compound & space group & system & functional & remark & result \\
\hline
Mo & Im-3m & averaged over orientations, single crystal with fully diffuse surfaces & r²SCAN with spin–orbit coupling + a Boltzmann size-effect model & not checked against measurements & line resistivity at 295 K (5 nm CD, aspect ratio 1) 17.9 μΩ-cm; line resistivity at 295 K (10 nm CD, aspect ratio 1) 11.7 μΩ-cm; line resistivity at 295 K (20 nm CD, aspect ratio 1) 8.46 μΩ-cm; line resistivity at 295 K (50 nm CD, aspect ratio 1) 6.53 μΩ-cm \\
LiPdIn$_2$ & Fm$\bar{3}$m & (001) top surface, current along [110], single crystal with fully diffuse surfaces & r²SCAN + a Boltzmann size-effect model & not checked against measurements; its bulk resistivity comes from a calculation that missed its lab check & line resistivity at 295 K (5 nm CD, aspect ratio 1) 36.2 μΩ-cm; line resistivity at 295 K (10 nm CD, aspect ratio 1) 22.6 μΩ-cm; line resistivity at 295 K (20 nm CD, aspect ratio 1) 15.7 μΩ-cm \\
LuNi$_4$B & P6/mmm & (0001) top surface, current in that plane and perpendicular to [11-20], single crystal with fully diffuse surfaces & r²SCAN + a Boltzmann size-effect model & not checked against measurements; its bulk resistivity comes from a calculation that missed its lab check & line resistivity at 295 K (5 nm CD, aspect ratio 1) 71.6 μΩ-cm; line resistivity at 295 K (10 nm CD, aspect ratio 1) 48.6 μΩ-cm; line resistivity at 295 K (20 nm CD, aspect ratio 1) 36.9 μΩ-cm \\
CsCl-type OsSi & - & averaged over orientations, single crystal with fully diffuse surfaces & r²SCAN + a Boltzmann size-effect model & not checked against measurements; its bulk resistivity comes from a calculation that missed its lab check & line resistivity at 295 K (5 nm CD, aspect ratio 1) 37.5 μΩ-cm; line resistivity at 295 K (10 nm CD, aspect ratio 1) 21.4 μΩ-cm; line resistivity at 295 K (20 nm CD, aspect ratio 1) 13.1 μΩ-cm; line resistivity at 295 K (50 nm CD, aspect ratio 1) 7.90 μΩ-cm \\